Ni2Al3 in P-3m1, I trapped at a vacancy of Ni, I next to 4 Ni and 5 Al, one Al atom moved from its own site to a site of Ni, including the vacancy's formation, I taken from I2 gas, removed Ni referred to the pure element by r2SCAN+rVV10 on rescaled r2SCAN geometries (remark: not checked against measurements) => solution energy (without zero-point energy) 4.98 eV, solution energy (with zero-point energy from r2SCAN) 5.00 eV
Ta2N in P-31m, Be on Ta's site, rich limits set by the pure elements or spontaneous vacancies, ignoring other compounds by optB86b-vdW on r2SCAN geometries (remark: not checked against measurements) => solution energy (Ta-rich, Be from bulk Be) 2.25 eV, solution energy (N-rich, Be from bulk Be) 0.70 eV